rocksalt magnesia, Ti$_\text{Mg}$-V$_\text{O}$ associate, charge 0, spin 1, about C4v symmetry, nucleus: O with 5 Mg at 2.08 to 2.10 Å and 1 Ti at 2.27 Å, 2.27 Å from the atom with the most spin
functional: HSE
¹⁷O A-tensor eigenvalue of smallest magnitude: -0.38 MHz
principal component of A(¹⁷O) with the second-largest magnitude: -0.38 MHz
oxygen-17 hyperfine interaction tensor eigenvalue farthest from zero: 1.87 MHz
core correction A$_{1c}$ to the ¹⁷O Fermi-contact hyperfine coupling: 0.66 MHz

Mo((CH3)3CN)2Cl2 adsorbed on Mo(110) precovered with 11.4 O per nm², periodic surface cell of 1.75 square nanometres
functional: rev-vdW-DF2
remark: this method missed its lab check on clean surfaces; the layer rearranges into a higher form than its reference, and a lower one may exist; it may split as it lands; an adsorbed state may be short-lived; the layer has a lower arrangement that the search missed
change in E$_{ads}$ with respect to the pristine surface (positive = less strongly bound): 3.52 eV